WPt5 (P-62m) (+3% uniaxial strain along [1-100], other dimensions held) was studied in r2SCAN, where its N(E) within ~0.2 eV of EF equals 1.050 states/eV per atom, its energy difference ΔE with respect to the unstrained lattice equals 16.29 meV per atom and its uniaxial stress (tension positive) equals 10.72 GPa.

TiNbMoGa (P4mm) was studied in PBEsol, where its N(E) within ~0.2 eV of EF equals 0.432 states/eV per atom, its average Fermi velocity equals 3.318 10⁵ m/s, its Hill shear modulus equals 79.32 GPa, its Hill-averaged Young's modulus equals 206.7 GPa, its C11 equals 285.7 GPa and its C12 equals 127.1 GPa.

Within vdW-DF-cx, CoGe (cobalt monogermanide) (Pnma) (-3% (010) biaxial strain) is found to have a N(E) within ~0.2 eV of EF of 0.816 states/eV per atom.

Within BLYP, LaYGa2Zn2 (P-3m1) is found to have a N(E) within ~0.2 eV of EF of 0.554 states/eV per atom.